First-principles data

With DFT-r2SCAN, we obtain for CaBi (P6<sub>3</sub>/mmc, hexagonal) a cell volume per atom of 34.7 Å3/atom. Calculations on Cd<sub>4</sub>Te<sub>2</sub>SeS (I-42m, tetragonal) with G0W0 with spin-orbit coupling yield a calculated E<sub>g</sub> of 1.40 eV. Calculations on the (10-12) surface of Y<sub>2</sub>CuGeBi (P6<sub>3</sub>/mmc, hexagonal) with DFT-r2SCAN yield a vacuum work function of 3.46 eV. Calculations on Ba<sub>5</sub>Zn<sub>6</sub> (Cmmm, orthorhombic) with r²SCAN+rVV10, for its lowest face yield a specific surface energy of 0.40 J/m2 and an electron work function of 2.16 eV.